Computed values

When a nearest-neighbor H_i–Ba_Hf pair in monoclinic HfO2 (space group P21/c) (μ_tot(q = -2) = 1 μB, μ_tot(q = -3) = 0 μB) is calculated with HISS (remark: one charge is never the lowest (negative U); such values missed their lab check), the relaxation energy (charge -2, from the geometry of charge -3) is 1.68 eV and the relaxation energy (charge -3, from the geometry of charge -2) is 2.30 eV.
We ran HSE06 hybrid DFT on Mg_Cu in cuprite (Cu2O) (μ_tot(q = +1) = 0 μB, μ_tot(q = 0) = 1 μB) (remark: it has rearranged away from the named sites; such values missed their lab check) and found that its relaxation energy (charge +1, from the geometry of charge 0) is 0.17 eV, its Huang Rhys factor (charge +1, from the geometry of charge 0) is 11, its effective phonon energy (charge +1, along the +1/0 configuration coordinate) is 13 meV, its relaxation energy (charge 0, from the geometry of charge +1) is 0.13 eV, its Huang Rhys factor (charge 0, from the geometry of charge +1) is 8.6 and its effective phonon energy (charge 0, along the +1/0 configuration coordinate) is 11 meV.
We ran HISS on Sb_N in AlN (net magnetization 0 μB (q = +4), 1 μB (q = +3), metastable geometry for q = +3) (remark: one charge is never the lowest (negative U); the spin is unsure; a lower electronic state was found; an unsure charge correction; such values missed their lab check) and found that its relaxation energy (charge +4, from the geometry of charge +3) is 1.04 eV, its Huang Rhys factor (charge +4, from the geometry of charge +3) is 39, its effective phonon energy (charge +4, along the +4/+3 configuration coordinate) is 23 meV, its relaxation energy (charge +3, from the geometry of charge +4) is 1.71 eV, its Huang Rhys factor (charge +3, from the geometry of charge +4) is 76 and its effective phonon energy (charge +3, along the +4/+3 configuration coordinate) is 20 meV.
We ran DD-r²SCAN on Ni on Ti's site in tetragonal SrTiO3 (space group I4/mcm) (net spin 1 μB at charge -1 and 2 μB at charge -2) (remark: one charge is never the lowest (negative U); depends on the cell's size; may include a distortion of the host itself; such values missed their lab check) and found that its relaxation energy (charge -1, from the geometry of charge -2) is 1.05 eV, its Huang Rhys factor (charge -1, from the geometry of charge -2) is 25, its effective phonon energy (charge -1, along the -1/-2 configuration coordinate) is 35 meV, its relaxation energy (charge -2, from the geometry of charge -1) is 1.25 eV, its Huang Rhys factor (charge -2, from the geometry of charge -1) is 27 and its effective phonon energy (charge -2, along the -1/-2 configuration coordinate) is 40 meV.
We ran r2SCAN meta-GGA on Cl_C in diamond (C) (μ_tot(q = -1) = 2 μB, μ_tot(q = -2) = 1 μB) (remark: one charge would lose its carrier to a band; such values missed their lab check) and found that its relaxation energy (charge -1, from the geometry of charge -2) is 0.15 eV, its Huang Rhys factor (charge -1, from the geometry of charge -2) is 2.0, its effective phonon energy (charge -1, along the -1/-2 configuration coordinate) is 74 meV, its relaxation energy (charge -2, from the geometry of charge -1) is 0.12 eV, its Huang Rhys factor (charge -2, from the geometry of charge -1) is 1.7 and its effective phonon energy (charge -2, along the -1/-2 configuration coordinate) is 74 meV.
When a nearest-neighbor V_Ga–Zn_Ga pair in GaN (net magnetization 0 μB (q = 0), 1 μB (q = -1), metastable geometry for q = -1) is calculated with HSE06 hybrid DFT (remark: the same atoms are lower as another defect; such values missed their lab check), the relaxation energy (charge 0, from the geometry of charge -1) is 0.99 eV, the Huang Rhys factor (charge 0, from the geometry of charge -1) is 22, the effective phonon energy (charge 0, along the 0/-1 configuration coordinate) is 41 meV, the relaxation energy (charge -1, from the geometry of charge 0) is 0.98 eV, the Huang Rhys factor (charge -1, from the geometry of charge 0) is 24 and the effective phonon energy (charge -1, along the 0/-1 configuration coordinate) is 38 meV.
When Ba on Al's site in Al2SbAs (space group P-4m2) (an ordered alloy) is calculated with r²SCAN+rVV10 with HSE06 band edges (remark: unreliable, as a larger cell changes the relaxation energy greatly; this method missed its lab check on levels), the relaxation energy (hole capture at charge -1) is 0.18 eV and the mean phonon energy (hole capture at charge -1) is 18 meV.
When a nearest-neighbor V_Si–B_C pair in 4H-SiC (space group P63mc) (Si at the h site, C at the k site, total moment 1 μB for q = 0 and 2 μB for q = -1, metastable geometry for q = 0) is calculated with DD-r²SCAN (remark: the same atoms are lower as another defect; may be a broken-symmetry spin state; such values missed their lab check), the relaxation energy (charge 0, from the geometry of charge -1) is 0.28 eV, the Huang Rhys factor (charge 0, from the geometry of charge -1) is 5.1, the effective phonon energy (charge 0, along the 0/-1 configuration coordinate) is 45 meV, the relaxation energy (charge -1, from the geometry of charge 0) is 0.28 eV, the Huang Rhys factor (charge -1, from the geometry of charge 0) is 5.2 and the effective phonon energy (charge -1, along the 0/-1 configuration coordinate) is 43 meV.
We ran HISS on a nearest-neighbor V_N–Hf_Si pair in beta-Si3N4 (N site with 3 Si ligands, mean bond length 1.74 Å, net spin moment 1 μB when the charge is -2 and 0 μB when it is -3) (remark: such values missed their lab check) and found that its relaxation energy (charge -2, from the geometry of charge -3) is 1.25 eV, its Huang Rhys factor (charge -2, from the geometry of charge -3) is 22, its effective phonon energy (charge -2, along the -2/-3 configuration coordinate) is 51 meV, its relaxation energy (charge -3, from the geometry of charge -2) is 0.70 eV, its Huang Rhys factor (charge -3, from the geometry of charge -2) is 16 and its effective phonon energy (charge -3, along the -2/-3 configuration coordinate) is 34 meV.
We ran DD-r²SCAN on As_O in ZnO (μ_tot(q = +1) = 2 μB, μ_tot(q = 0) = 1 μB) (remark: such values missed their lab check) and found that its relaxation energy (charge +1, from the geometry of charge 0) is 0.68 eV, its Huang Rhys factor (charge +1, from the geometry of charge 0) is 25, its effective phonon energy (charge +1, along the +1/0 configuration coordinate) is 22 meV, its relaxation energy (charge 0, from the geometry of charge +1) is 0.72 eV, its Huang Rhys factor (charge 0, from the geometry of charge +1) is 23 and its effective phonon energy (charge 0, along the +1/0 configuration coordinate) is 26 meV.
When Pt on Al's site in alpha-Al2O3 (space group R-3c) (net spin 1 μB at charge -4 and 0 μB at charge -5) is calculated with r2SCAN meta-GGA (remark: it has rearranged away from the named sites; one charge is never the lowest (negative U); the same atoms are lower as another defect; an unsure charge correction; such values missed their lab check), the relaxation energy (charge -4, from the geometry of charge -5) is 1.86 eV and the relaxation energy (charge -5, from the geometry of charge -4) is 2.20 eV.
We ran HISS on As_O in cubic In2O3 (net magnetization 0 μB (q = +3), 1 μB (q = +2), metastable geometry for q = +3) (remark: it has rearranged away from the named sites; a lower electronic state was found; one charge is never the lowest (negative U); such values missed their lab check) and found that its relaxation energy (charge +3, from the geometry of charge +2) is 2.57 eV.